First-principles data

Q: What does r2SCAN give for AlGaHfMoO8 in Cm?
A: The conduction-band effective mass is 2.01 m_e.

Task: estimate the r2SCAN+rVV10 result for the (001) surface of LaMnSi2 in Cmcm (10.0 Å film).
Answer: net magnetization 0.71 μ_B/atom

Q: What does PBE+D3(BJ) give for the (0001) surface of In3Sr in P63/mmc (5.0 Å film) (remark: doubtful)?
A: The D(E) averaged from about 0.2 eV below to about 0.2 eV above E_F is 0.653 states/eV per atom.

Task: estimate the PBE result for a Va(O)^× center (6-fold site) in Sr2TiNbO6 in I4/m (30-atom supercell) (remark: doubtful: the average over energy may be far from the value at the Fermi level itself, and can even change the other way).
Answer: D(E) averaged from about 0.4 eV below to about 0.4 eV above E_F 0.296 states/eV per atom

Task: estimate the AM05 result for Si4Ge3C in P-43m.
Answer: calculated electronic band gap 0.00 eV

Task: estimate the HSE06@PBE result for monoclinic gallium(III) sulfide(010) in Cc (12.8 Å thin film).
Answer: CBM depth below vacuum 3.84 eV

Q: What does r2SCAN+D3(BJ) give for a 2D sheet of ordered Sn0.75Ge0.25S2 in P2/m (2-layer slab)?
A: The hole effective mass (harmonic mean over directions) is 0.420 m_e.

As measured, CdSe (P63mc) has an ionisation energy of 6.65 eV.
Q: What does rSCAN give for wurtzite cadmium selenide(10-10) (7.5 Å thin film)?
A: The ionization potential (IP) is 5.97 eV.